Calculated properties

[GGA-PBEsol] NbCrTe5 in P21/m: longitudinal acoustic velocity (polycrystalline average) = 2.959 km/s, polycrystalline shear wave velocity = 1.653 km/s, Debye temperature ΘD from the average sound velocity = 184.7 K
[GGA-PBEsol] Sc3Ni4P4 in C2/m, neutral P vacancy (9-fold site), 33-atom cell: average DOS within approximately ±0.4 eV of the Fermi level = 0.448 states/eV per atom
[PET-MAD-S 1.6 (machine-learned potential)] In5P2As3 in C2, (100) surface, 9.5 Å film: γ_surf = 0.92 J/m^2
[GGA-PBEsol] YInSnBr6 in P312: harmonic mean of the directional hole effective masses = 1.317 m_0, Voigt–Reuss–Hill shear modulus = 4.48 GPa, VRH-averaged elastic modulus E = 12.25 GPa, C11 = 27.85 GPa, C12 = 19.59 GPa
[PET-OMat-S (machine-learned potential)] LaPdCuSn2 in Cmme, Pt on the Pd site, on 1 of 6 sublattice sites: ΔE_sub = -0.27 eV
[GGA-PBEsol] Mg2PdGa8 in P4/mmm, neutral Ga vacancy (site 1 of 3), 33-atom simulation cell, with respect to the elemental phases (remark: doubtful: a reported test of magnetic order or of stability may not show what is said of it): formation enthalpy = 0.06 eV
[GGA-PBEsol] Ba2TaAs3(100) in Cmcm, 6.4-Å-thick slab (remark: doubtful): average DOS within approximately ±0.2 eV of the Fermi level = 0.365 states/eV per atom
[GGA-PBEsol] xifengite (Fe5Si3) (remark: doubtful): total spin magnetic moment of the cell = 28.39 Bohr magnetons